At the DFT-LDA level, a substitutional Mo impurity at the Cr site in Cr2La2C3 in C2/m, #12 (1 in 8) (remark: doubtful: it includes the strain energy of another functional's geometry) shows a substitution energy of 0.3 eV.
At the DFT-LDA level, a substitutional Rb impurity at the Sr site in Cu2SrO3 in Cmmm, #65 (1 in 6) shows a density of states within about 0.4 eV of the Fermi level of 0.318 states/eV per atom.
At the SevenNet-0 (machine-learned potential) level, a neutral O vacancy in ScTiO in P4/nmm (24-atom cell, from the pure elements) shows a formation energy of 5.2 eV.
According to vdW-DF2, Sn2FeY6 in P-62m, #189 has a density of states within about 0.2 eV of the Fermi level of 0.844 states/eV per atom, a spin polarisation near the Fermi level of -3.93 % and a largest spin moment on one atom of 1.593 μB.
At the HSE03 level, the (100) surface of PtNi4Cu4 in I4/mmm (7.6 Å film) (remark: doubtful: it includes the strain energy of another functional's geometry) shows a surface energy of 0.9 J/m².
According to r2SCAN meta-GGA, Sn2Si5C in Pm, #6 has a mean distance from Si to its nearest neighbour of 2.176 Å.
At the DFT-LDA level, a neutral W-on-Mo antisite (next to 6 Mo and 2 W) in Mo8W in I4/mmm, #139 (27-atom cell, W-rich) (remark: doubtful: it includes the strain energy of another functional's geometry) shows a formation energy of 0.0 eV.
At the r2SCAN+rVV10 level, BaNi4Au8 in I4/mmm shows a density of states within about 0.4 eV of the Fermi level of 0.773 states/eV per atom.